Simulation summary

Q: What does r2SCAN+D3(BJ) give for ordered HfSe2I1.5Br0.5 [P1, no. 1]?
A: The mean interatomic distance between bromine and its 2 nearest neighbouring atoms is 2.783 Å.

Q: What does r2SCAN+rVV10 give for Br3F4Ge4I [Cm, no. 8]?
A: The mean interatomic distance between bromine and its 2 nearest neighbouring atoms is 2.662 Å and the mean interatomic distance between iodine and its 2 nearest neighbouring atoms is 2.846 Å.

Task: estimate the HSE06 result for Br2ClFrMn [Cmcm, no. 63] (remark: not the ground state).
Answer: mean interatomic distance between bromine and its 2 nearest neighbouring atoms 2.717 Å

Task: estimate the r2SCAN+D3(BJ) result for Br2PdTe [P21/m, no. 11].
Answer: mean interatomic distance between bromine and its 2 nearest neighbouring atoms 2.791 Å

Task: estimate the r2SCAN result for Br4I2IrLiRb2 [C2/m, no. 12].
Answer: mean interatomic distance between bromine and its 2 nearest neighbouring atoms 2.591 Å and mean interatomic distance between iodine and its 2 nearest neighbouring atoms 2.888 Å

Task: estimate the r2SCAN result for Br2CaClCs [Cmmm, no. 65].
Answer: mean interatomic distance between bromine and its 2 nearest neighbouring atoms 2.875 Å